Co2Ni (P-3m1, trigonal) | EAM (force field) | bulk modulus 179 GPa